Computed values

formula & case & functional & remark & average net atomic charge (Bader) per Si atom bonded to it before the recoil is applied [e] \\
\hline
Si(110), with one H on each top Si atom, then modified (added HF: 0.8 per nm²) & recoil ejection of F from the surface, kick along the outward normal to the F atom, which has 1 F-Si bond to the surface and is outermost, 1.25 nm² cell at 0 K & r²SCAN & Bader's method divides the host's own bonds unreliably & 1.35 \\